N at the Σ7 (321)/[-111] symmetric tilt GB in bcc W, one solute atom per 0.94 nm²; r2SCAN meta-GGA (remark: not checked against measurements); free-surface segregation energy from an interstitial site in bulk W (negative if bound) (solute at its most stable site on either fracture surface): -3.52 eV
Ta (Im-3m), Ti on Ta's site at the ⟨100⟩ edge dislocation, Burgers vector ⟨100⟩, line along ⟨011⟩, glide plane (011), one defect per 9.3 Å of line; r²SCAN on PBEsol geometries (remark: this method missed its lab check); binding energy to the dislocation (positive if they attract): 0.60 eV